Compound & Space group & Theory & Calculated widest gap near the Fermi level [eV] & Calculated gap between filled and empty levels [eV] \\
\hline
SiPCl & P1 & HSE06 hybrid DFT & 1.170 & 1.170 \\